Formula  Symmetry  Case  Method  Remark  Result
CdCsNaS2  No. 119  -  PBEsol  -  bulk modulus 24 GPa
As2W  No. 12  -1% isotropic strain within the (001) plane  r²SCAN  -  longest distance from As to its first shell of neighbours 2.938 Å; strain normal to the (001) plane 0.636 %
BiSbSc2Zr2  No. 107  -  rVV10  -  density of states within about 0.2 eV of the Fermi level 1.046 states/eV per atom
Ti  P6/mmm  -1.5% uniaxial strain along [0001]  PBEsol  -  density of states within about 0.2 eV of the Fermi level 0.987 states/eV per atom; mean Fermi velocity 2.226 10⁵ m/s; energy relative to the unstrained cell 2.878 meV/atom; uniaxial stress, positive in tension -3.710 GPa
Cu2CdGeSeTe3  Cm  +0.75% biaxial strain in the (001) plane  optB86b-vdW  -  density of states within about 0.2 eV of the Fermi level 0.052 states/eV per atom
BiF6HgRb  No. 149  -  mBEEF  -  formation energy -2.3 eV per atom
LaCoNiP2  I-4m2  +2% biaxial strain in the (001) plane, other dimensions held  HSE06  -  magnetic moment 0.4 μB per atom
Lu5O12TlW  No. 1  -  PBEsol  without LO-TO splitting  highest zone-center phonon 802 cm⁻¹